Computed values

## NbTaLi₂O₆ (R3, #146), W-on-Ta substitution (W_Ta), 1 in every 4 substituted
GGA-PBEsol results
substitution energy E_sub: 3.20 eV

## SrCuP (P63/mmc), Se substituting for P, 1 in 8
revPBE results
remark: doubtful: it includes the strain energy of another functional's geometry
substitution energy E_sub: -0.10 eV

## AlGaN₂ (P3m1, #156), neutral Al antisite on the Ga site (Al_Ga) (site 2 of 2), 32 atoms/cell
GGA-PBE results
calculated largest energy gap near the Fermi level: 2.730 eV
calculated highest occupied to lowest unoccupied eigenvalue gap: 2.730 eV

## SrBa₃ (110) (Fm3̄m, #225), 3.4 Å slab
SevenNet-l3i5 (machine-learned potential) results
surface energy γ: 0.20 J m⁻²

## Al₅Cu₃Ag₂ (C2/m, #12)
PW91 results
mean density of states in a window of roughly ±0.4 eV centred on EF: 0.227 states/eV per atom

## thiospinel Co₂ZnS₄
GGA-PBEsol results
calculated largest energy gap near the Fermi level: 0.462 eV
calculated highest occupied to lowest unoccupied eigenvalue gap: 0.462 eV

## GaIn₃N₄ (Pm3̄m, #221)
DFT-LDA results
remark: doubtful: it includes the strain energy of another functional's geometry
mixing energy relative to GaN and InN in the Fm3̄m structure: 81.32 meV atom⁻¹

## fcc potassium, neutral interstitial O (Oᵢ), supercell size: 27 atoms, reference: pure elements
MACE-MPA-0 (machine-learned potential) results
ΔEf: -3.34 eV